First-principles data

Compound & Symmetry & System & Theory & Remark & Result & observed \\
\hline
ordered RbTe0.75Se0.25 & #6 & - & TASK & - & hole effective mass (harmonic mean over directions) 0.812 m₀; median optical excitation energy 6.736 eV & - \\
NpS & Fm-3m & - & PET-OMat-S (machine-learned potential) & without LO-TO splitting & highest Γ-point phonon frequency 286 cm⁻¹ & - \\
Ru6PtNi2 & P-3m1 & - & PET-OMat-S (machine-learned potential) & - & volume per atom 13.5 A^3/atom & - \\
Rb3 Ta1 Te4 & #217 & biaxially strained by +3.6% in the (001) plane & SevenNet-0 (machine-learned potential) & - & volume per atom 44.5 A^3/atom & - \\
Hg1 In4 P4 S1 & #160 & - & r2SCAN meta-GGA & - & theoretical band-gap energy 0.76 eV & - \\
Nb3 Pd1 & #223 & - & TM & - & volume per atom 17.1 A^3/atom & - \\
C6H10N4O & #2 & - & r2SCAN meta-GGA & doubtful & hole effective mass (harmonic mean over directions) 5.232 m₀ & - \\
C16H10ZnN4S4 & #5 & biaxially strained by -1% in the (010) plane & DD-r2SCANH & - & theoretical direct gap E_g,dir 4.849 eV & - \\
Ga1 Pd1 V1 & #194 & - & rMS-RPBEl & not the ground state; doubtful & volume per atom 14.2 A^3/atom & - \\
Li1 Na1 O2 Zn1 & #156 & - & DFT-LDA & - & volume per atom 10.2 A^3/atom & - \\
C24H20ClNO2S2 & P-1 & - & HSE06+D3(BJ) & doubtful: it includes the strain energy of another functional's geometry & formation energy -0.07 eV atom⁻¹ & - \\
C & Fd-3m & - & DFT (PBEsol) & - & theoretical direct gap E_g,dir 5.562 eV & smallest direct gap = 7.3 eV (diamond, 298 K) \\